Task: estimate the ωB97M-V//ωB97X-D3(BJ) result for gaseous NiPr (name: isopropylnitrene).
Answer: N 2p character of the excess-electron orbital in the relaxed anion 80 %, H 1s character of the excess-electron orbital in the relaxed anion 10 %, excess-electron orbital weight outside the occupied free-atom shells (relaxed anion) 5 % and r_rms of the extra electron's orbital in the relaxed anion 1.7 angstrom